Simulation summary

Cd3ZnTe4 [I-42m] / PBEsol / bulk elastic modulus 44 GPa